monoclinic Be2HgZnSe4 in Cm, As substitutional on Se (next to 3 Be and 1 Zn), 6.25% As
functional: HSE06
calculated largest gap near E_F: 1.917 eV
calculated highest occupied to lowest unoccupied eigenvalue gap: 0.000 eV

Zr3C2O in C2/m, (010) surface, 4.9 Å film
functional: SevenNet-0 (machine-learned potential)
γ_surf: 2.01 J m-2

hexagonal Ga3AlSe4 in P63mc
functional: mBEEF
calculated largest gap near E_F: 1.726 eV
calculated highest occupied to lowest unoccupied eigenvalue gap: 1.726 eV

orthorhombic TaNb3Au8 in Immm
functional: PET-OMat-S (machine-learned potential)
modulus of rigidity (Hill average): 65.54 GPa
modulus of elasticity (Hill average): 175.5 GPa
ω_max(Γ) of the simulation cell: 188.6 cm-1
mixing energy relative to NbAu2 and TaAu2 in the P6/mmm structure: 0.210 meV atom⁻¹
Poisson's ratio (Voigt–Reuss–Hill average): 0.339
isotropic aggregate V_P: 4.087 km/s

hexagonal Ca2RuGa3 in P63/mmc, (10-10) facet, 14.2 Å film
functional: MS-B86bl
remark: doubtful: it includes the strain energy of another functional's geometry
γ_surf: 0.80 J m-2

δ′-Ti2N in I41/amd, V substituting for Ti, 12.5% V
functional: r2SCAN
unit-cell edge length a: 4.111 angstrom
cell parameter along the c axis: 8.758 angstrom
mean distance between the dopant and its 3 nearest neighbours: 1.998 angstrom
relative change in volume per atom: -1.938 %

cubic RhF3 in Fd-3m, Br substitutional on F, 1 in 24
functional: r2SCAN
remark: doubtful: two programs disagree under PBEsol
ΔE_sub: 1.78 eV

monoclinic Fe2Zr3Si4 in C2/m, (010) facet, 3.9 Å film
functional: HISS
N(E) within ~0.2 eV of E_F: 0.401 states/eV per atom

orthorhombic TaW3S4Se4 in Imm2
functional: LDA
N(E) within ~0.4 eV of E_F: 0.291 states/eV per atom

Ta3NbMo4 in Im-3m
functional: PBEsol
remark: doubtful
Debye characteristic temperature from elastic data: 355.9 K

Hf2IrRhAs2 in P-4m2
functional: LAK
mixing energy relative to HfRhAs and HfIrAs in the F-43m structure: 0.389 meV atom⁻¹

tetragonal BaMnRuP2 in I-4m2, (100) facet, 3.9 Å film
functional: PBEsol
N(E) within ~0.2 eV of E_F: 0.748 states/eV per atom
spin polarisation in the vicinity of the Fermi level: -18.77 %
maximum atom-resolved spin moment: 2.968 μB

cubic CuTeSe in P213, P substitutional on Se, 12.5% P
functional: vdW-DF
N(E) within ~0.4 eV of E_F: 0.672 states/eV per atom

PdAuIn2 in Fm-3m, (110) surface, 4.7 Å film
functional: TM
remark: doubtful: it includes the strain energy of another functional's geometry
γ_surf: 0.93 J m-2

triclinic Ge3Si13 in P1
functional: r2SCAN
calculated largest gap near E_F: 0.633 eV
calculated highest occupied to lowest unoccupied eigenvalue gap: 0.633 eV

orthorhombic Cu2GeS2Se in Imm2, (010) facet, 22.4 Å film
functional: r2SCAN
γ_surf: 0.41 J m-2

tetragonal La2YGaN in P4/mmm, neutral N vacancy, 30-atom cell, from the pure elements
functional: PET-MAD-S 1.6 (machine-learned potential)
formation energy: 4.09 eV

MoPt3 in P63/mmc
functional: r2SCAN
N(E) within ~0.4 eV of E_F: 0.733 states/eV per atom
modulus of rigidity (Hill average): 106.0 GPa
modulus of elasticity (Hill average): 283.0 GPa
C11: 452.6 GPa
C12: 224.3 GPa
C13: 186.5 GPa

orthorhombic VAu6Cu in Pmmm
functional: HSE06
N(E) within ~0.4 eV of E_F: 0.331 states/eV per atom
maximum atom-resolved spin moment: 2.646 μB

trigonal CoNiCu6 in P3m1, (11-20) facet, 3.7 Å film
functional: PBEsol
calculated bandgap: 0.00 eV

orthorhombic In2GaP3 in Pmm2, neutral Ga vacancy, 24-atom cell
functional: PBEsol
mean radial shift ⟨Δr⟩ of the defect's first neighbours (negative if inward): -0.187 angstrom
displacement d_max of the most displaced host atom: 0.374 angstrom

triclinic Ag7Cu2 in P-1, (010) facet, 9.6 Å film
functional: r2SCAN
⟨d_NN⟩: 2.666 angstrom
film thickness (nucleus to nucleus): 9.008 angstrom
minimum nearest-neighbour distance: 2.574 angstrom

chalcopyrite ZnSiSb2
functional: r2SCAN+D4
CBM effective mass: 0.16 m0

orthorhombic V3Cr5 in Cmmm
functional: HSE06
N(E) within ~0.4 eV of E_F: 0.547 states/eV per atom